Simulation summary

## an O vacancy with added N near the interface of amorphous HfO2 on amorphous InGa3Zn2O8, 5.8 Å into the amorphous HfO2 from interface 1
HISS results
remark: one site in one model; a metastable level in HSE06; the same calculation in HSE06 missed its lab check
0/-1 CTL referenced to the VBM of amorphous InGa₃Zn₂O₈: 3.14 eV